Relaxed structures from a DFT study of CH3 adsorbed on Al/Rh-terminated RhAl(110) precovered with 4.0 Cl per nm²

They can include metastable forms and reference structures, such as a clean host or a free molecule. Learned potentials proposed many of the starting structures, and made any amorphous part.

A slab (Al32CCl4H3Rh32), relaxed in rev-vdW-DF2 with the first 32 atoms held:
72
Lattice="10.3569 0 0 -3.4523 9.7646 0 0 0 22.5" pbc="T T F"
Rh 0.863 1.221 6
Al 3.452 1.221 6
Rh 6.042 1.221 6
Al 8.631 1.221 6
Al 0 3.662 6
Rh 2.589 3.662 6
Al 5.178 3.662 6
Rh 7.768 3.662 6
Rh -0.863 6.103 6
Al 1.726 6.103 6
Rh 4.315 6.103 6
Al 6.905 6.103 6
Al -1.726 8.544 6
Rh 0.863 8.544 6
Al 3.452 8.544 6
Rh 6.042 8.544 6
Al 0 0 8.114
Rh 2.589 0 8.114
Al 5.178 0 8.114
Rh 7.768 0 8.114
Rh -0.863 2.441 8.114
Al 1.726 2.441 8.114
Rh 4.315 2.441 8.114
Al 6.905 2.441 8.114
Al -1.726 4.882 8.114
Rh 0.863 4.882 8.114
Al 3.452 4.882 8.114
Rh 6.042 4.882 8.114
Rh -2.589 7.324 8.114
Al 0 7.324 8.114
Rh 2.589 7.324 8.114
Al 5.179 7.324 8.114
Rh 0.855 1.226 10.214
Al 3.45 1.224 10.209
Rh 6.038 1.219 10.187
Al 8.635 1.216 10.213
Rh 2.586 3.669 10.23
Rh 7.773 3.657 10.187
Rh -0.852 6.093 10.186
Al 1.738 6.119 10.249
Rh 4.3 6.104 10.225
Al 6.903 6.096 10.219
Rh 0.859 8.546 10.181
Rh 6.053 8.533 10.21
Al 3.449 8.558 10.238
Al -0.004 3.672 10.261
Al 5.182 3.656 10.267
Al -1.718 8.533 10.25
Rh 2.665 0.002 12.233
Rh 7.799 0.043 12.216
Rh 4.33 2.35 12.256
Rh 9.413 2.424 12.265
Al 1.642 2.495 12.338
Rh 6.119 4.885 12.268
Rh 0.851 4.993 12.29
Rh 7.796 7.225 12.264
Rh 2.655 7.4 12.286
Al 6.838 2.463 12.376
Al -1.66 4.827 12.377
Al 3.542 4.838 12.421
Al -0.035 7.372 12.354
Al 5.149 7.353 12.379
Al -3.349 9.684 12.365
Al 1.772 9.722 12.424
Cl 2.696 1.646 14.244
C 2.429 8.666 14.248
Cl 9.534 0.81 14.304
Cl 6.249 6.659 14.32
Cl 2.301 4.999 14.379
H 1.62 9.343 14.601
H 2.179 7.683 14.679
H 3.367 9.026 14.689

A slab (Al32CCl4H3Rh32), relaxed in rev-vdW-DF2 with the first 32 atoms held:
72
Lattice="10.3569 0 0 -3.4523 9.7646 0 0 0 22.5" pbc="T T F"
Rh 0.863 1.221 6
Al 3.452 1.221 6
Rh 6.042 1.221 6
Al 8.631 1.221 6
Al 0 3.662 6
Rh 2.589 3.662 6
Al 5.178 3.662 6
Rh 7.768 3.662 6
Rh -0.863 6.103 6
Al 1.726 6.103 6
Rh 4.315 6.103 6
Al 6.905 6.103 6
Al -1.726 8.544 6
Rh 0.863 8.544 6
Al 3.452 8.544 6
Rh 6.042 8.544 6
Al 0 0 8.114
Rh 2.589 0 8.114
Al 5.178 0 8.114
Rh 7.768 0 8.114
Rh -0.863 2.441 8.114
Al 1.726 2.441 8.114
Rh 4.315 2.441 8.114
Al 6.905 2.441 8.114
Al -1.726 4.882 8.114
Rh 0.863 4.882 8.114
Al 3.452 4.882 8.114
Rh 6.042 4.882 8.114
Rh -2.589 7.324 8.114
Al 0 7.324 8.114
Rh 2.589 7.324 8.114
Al 5.179 7.324 8.114
Rh 0.881 1.223 10.182
Al 3.462 1.218 10.22
Rh 6.052 1.221 10.213
Al 8.636 1.219 10.205
Al 0.002 3.656 10.245
Rh 2.589 3.657 10.207
Rh 7.767 3.654 10.219
Rh -0.854 6.084 10.201
Rh 4.31 6.109 10.206
Al 6.904 6.098 10.219
Al -1.712 8.535 10.247
Rh 0.874 8.542 10.173
Rh 6.043 8.533 10.18
Al 5.182 3.658 10.278
Al 1.74 6.098 10.261
Al 3.466 8.545 10.251
Rh -0.798 2.335 12.215
Rh -2.551 7.258 12.228
Rh -0.76 9.745 12.242
Rh 4.445 9.757 12.229
Rh 4.353 2.33 12.267
Rh 0.94 4.812 12.27
Rh 6.134 4.891 12.266
Al 0.011 7.329 12.325
Rh 2.659 7.341 12.302
Al -3.349 9.695 12.313
Al 1.705 2.439 12.447
Al -1.669 4.839 12.439
Al 3.498 4.863 12.37
Al 1.809 9.668 12.403
Al 6.844 2.483 12.468
Al 5.158 7.352 12.456
Cl 2.813 1.634 14.334
Cl 7.98 1.66 14.31
Cl 6.253 6.522 14.339
C 2.174 8.253 14.297
Cl -0.447 5.043 14.413
H 1.742 9.259 14.525
H 1.466 7.551 14.763
H 3.131 8.232 14.833

A slab (Al32CCl4H3Rh32), relaxed in rev-vdW-DF2 with the first 32 atoms held:
72
Lattice="10.3569 0 0 -3.4523 9.7646 0 0 0 22.5" pbc="T T F"
Rh 0.863 1.221 6
Al 3.452 1.221 6
Rh 6.042 1.221 6
Al 8.631 1.221 6
Al 0 3.662 6
Rh 2.589 3.662 6
Al 5.178 3.662 6
Rh 7.768 3.662 6
Rh -0.863 6.103 6
Al 1.726 6.103 6
Rh 4.315 6.103 6
Al 6.905 6.103 6
Al -1.726 8.544 6
Rh 0.863 8.544 6
Al 3.452 8.544 6
Rh 6.042 8.544 6
Al 0 0 8.114
Rh 2.589 0 8.114
Al 5.178 0 8.114
Rh 7.768 0 8.114
Rh -0.863 2.441 8.114
Al 1.726 2.441 8.114
Rh 4.315 2.441 8.114
Al 6.905 2.441 8.114
Al -1.726 4.882 8.114
Rh 0.863 4.882 8.114
Al 3.452 4.882 8.114
Rh 6.042 4.882 8.114
Rh -2.589 7.324 8.114
Al 0 7.324 8.114
Rh 2.589 7.324 8.114
Al 5.179 7.324 8.114
Rh 0.852 1.219 10.206
Rh 6.027 1.229 10.216
Al 8.635 1.209 10.24
Rh 2.571 3.676 10.18
Al 5.174 3.667 10.221
Rh 7.769 3.655 10.198
Rh -0.852 6.104 10.193
Rh 4.317 6.107 10.185
Al -1.724 8.542 10.221
Rh 0.869 8.54 10.219
Al 3.447 8.544 10.21
Rh 6.05 8.544 10.195
Al 3.435 1.235 10.256
Al -0.006 3.657 10.259
Al 1.734 6.105 10.266
Al 6.907 6.108 10.271
Rh 2.512 0.002 12.234
Rh 4.299 9.709 12.205
Rh 4.276 2.549 12.262
Rh 9.406 2.466 12.267
Rh 5.979 4.881 12.261
Rh 2.67 7.336 12.259
Rh -2.589 7.394 12.271
Al 5.063 0.076 12.362
Al 1.742 2.438 12.374
Al 6.933 2.414 12.392
Rh 0.847 4.849 12.353
Al 3.381 4.932 12.377
Al 8.611 4.905 12.352
Al 0.078 7.247 12.393
Al 5.247 7.295 12.387
Al 10.312 0.029 12.495
Cl 5.797 3.041 14.316
Cl -1 8.082 14.278
Cl 2.644 9.064 14.281
Cl -0.377 1.226 14.459
C 0.54 4.938 14.512
H -0.473 5.23 14.827
H 0.744 3.938 14.911
H 1.247 5.664 14.933

A slab (Al32CCl4H3Rh32), relaxed in rev-vdW-DF2 with the first 32 atoms held:
72
Lattice="10.3569 0 0 -3.4523 9.7646 0 0 0 22.5" pbc="T T F"
Rh 0.863 1.221 6
Al 3.452 1.221 6
Rh 6.042 1.221 6
Al 8.631 1.221 6
Al 0 3.662 6
Rh 2.589 3.662 6
Al 5.178 3.662 6
Rh 7.768 3.662 6
Rh -0.863 6.103 6
Al 1.726 6.103 6
Rh 4.315 6.103 6
Al 6.905 6.103 6
Al -1.726 8.544 6
Rh 0.863 8.544 6
Al 3.452 8.544 6
Rh 6.042 8.544 6
Al 0 0 8.114
Rh 2.589 0 8.114
Al 5.178 0 8.114
Rh 7.768 0 8.114
Rh -0.863 2.441 8.114
Al 1.726 2.441 8.114
Rh 4.315 2.441 8.114
Al 6.905 2.441 8.114
Al -1.726 4.882 8.114
Rh 0.863 4.882 8.114
Al 3.452 4.882 8.114
Rh 6.042 4.882 8.114
Rh -2.589 7.324 8.114
Al 0 7.324 8.114
Rh 2.589 7.324 8.114
Al 5.179 7.324 8.114
Rh 0.847 1.221 10.208
Rh 6.029 1.241 10.187
Al 8.624 1.213 10.245
Rh 2.565 3.68 10.175
Al 5.17 3.67 10.22
Rh 7.764 3.655 10.201
Rh -0.851 6.104 10.195
Rh 4.323 6.118 10.203
Al -1.726 8.542 10.22
Rh 0.859 8.536 10.189
Al 3.449 8.546 10.207
Rh 6.04 8.538 10.221
Al 3.436 1.236 10.256
Al -0.013 3.661 10.262
Al 1.723 6.115 10.265
Al 6.909 6.106 10.273
Rh 2.527 0.009 12.231
Rh 7.639 0.016 12.212
Rh 2.561 7.418 12.248
Al 5.082 0.068 12.317
Rh 4.26 2.547 12.26
Rh 9.394 2.474 12.269
Al 3.37 4.948 12.337
Rh 5.955 4.876 12.26
Al 8.601 4.907 12.34
Rh -2.585 7.402 12.265
Al 10.304 0.025 12.435
Al 1.729 2.446 12.378
Rh 0.848 4.86 12.357
Al 6.909 2.41 12.452
Al 0.067 7.268 12.457
Al 5.266 7.282 12.475
Cl 5.779 3.174 14.335
Cl -1.101 8.04 14.318
Cl 4.112 8.093 14.31
Cl -0.299 1.212 14.413
C 0.637 4.907 14.528
H 0.812 3.893 14.91
H -0.355 5.234 14.868
H 1.384 5.595 14.943

A slab (Al32CCl4H3Rh32), relaxed in rev-vdW-DF2 with the first 32 atoms held:
72
Lattice="10.3569 0 0 -3.4523 9.7646 0 0 0 22.5" pbc="T T F"
Rh 0.863 1.221 6
Al 3.452 1.221 6
Rh 6.042 1.221 6
Al 8.631 1.221 6
Al 0 3.662 6
Rh 2.589 3.662 6
Al 5.178 3.662 6
Rh 7.768 3.662 6
Rh -0.863 6.103 6
Al 1.726 6.103 6
Rh 4.315 6.103 6
Al 6.905 6.103 6
Al -1.726 8.544 6
Rh 0.863 8.544 6
Al 3.452 8.544 6
Rh 6.042 8.544 6
Al 0 0 8.114
Rh 2.589 0 8.114
Al 5.178 0 8.114
Rh 7.768 0 8.114
Rh -0.863 2.441 8.114
Al 1.726 2.441 8.114
Rh 4.315 2.441 8.114
Al 6.905 2.441 8.114
Al -1.726 4.882 8.114
Rh 0.863 4.882 8.114
Al 3.452 4.882 8.114
Rh 6.042 4.882 8.114
Rh -2.589 7.324 8.114
Al 0 7.324 8.114
Rh 2.589 7.324 8.114
Al 5.179 7.324 8.114
Rh 0.848 1.229 10.213
Al 3.451 1.225 10.212
Rh 6.035 1.224 10.188
Al 8.624 1.218 10.22
Rh 2.594 3.651 10.204
Rh 7.754 3.668 10.187
Rh -0.854 6.103 10.196
Al 1.732 6.101 10.21
Rh 4.324 6.104 10.222
Al 6.906 6.112 10.238
Al -1.707 8.541 10.228
Rh 0.869 8.537 10.192
Rh 6.04 8.542 10.21
Al -0.013 3.669 10.254
Al 5.179 3.665 10.27
Al 3.447 8.541 10.272
Rh 2.622 0.034 12.193
Rh 0.866 4.957 12.242
Rh -2.605 7.382 12.219
Rh 7.745 0.064 12.264
Rh 4.324 2.366 12.266
Rh 9.392 2.439 12.262
Rh 6.132 4.897 12.287
Rh 2.513 7.283 12.268
Al 1.627 2.514 12.371
Al 6.83 2.479 12.386
Al -1.672 4.869 12.366
Al 3.47 4.859 12.355
Al -3.415 9.739 12.38
Al 1.769 9.706 12.38
Al -0.02 7.345 12.501
Al 5.115 7.372 12.454
C 2.356 5.556 14.081
Cl 9.411 0.791 14.317
Cl 2.773 1.992 14.317
H 1.382 5.152 14.435
Cl 5.623 6.204 14.406
H 2.433 6.583 14.493
Cl -1.214 7.463 14.465
H 3.132 4.966 14.607
